Compound, Symmetry, Case, Theory, Result
MgZn2Te3, Cc, -, r2SCAN meta-GGA, volume per atom 30.3 Å³ per atom
SrAuO2, C2/m, -, "HSE06, on the structure from r2SCAN", HSE06 electronic dielectric constant 5.18
monoclinic indium orthovanadate, C2/m, -, r2SCAN meta-GGA, formation energy from the elements -2.26 eV per atom
aluminium monosulfide (AlS), R3m, temperature: 300, HSE06+D3, maximum directional lattice thermal conductivity κ_lat at room temperature (BTE with HSE06 force constants) 56.26 W/mK; Tr(κL)/3 of the isotope-pure crystal at room temperature from the phonon Boltzmann equation with HSE06 39.66 W/mK; fraction of the scattering of heat-carrying phonons arising from four-phonon (4ph) processes in an HSE06 Boltzmann transport calculation at room temperature 10.5 %; thermal-conductivity-weighted median phonon mean free path at room temperature from HSE06 BTE calculations 104.4 nm; κph(300 K) along a from HSE06 Boltzmann transport calculations 56.26 W/mK; HSE06 phonon thermal conductivity in the b direction at room temperature from Boltzmann transport theory 56.26 W/mK